Formula; Space group; Case; observed; Method; Calculated band gap [eV]
PtAu₂In; P4/mmm; -; -; DFT (PBEsol); 0.00
platinum(II) sulfide; P4₂/m; -1.5% uniaxial deformation along [110]; unstrained PtS (P42/mmc): optical gap = 0.8 eV (298 K); MS-PBEl; 0.25
NbW4Mo; C2/m; -; -; HISS; 0.00
BaIr; R3̄m; -; -; DFT (PBEsol); 0.00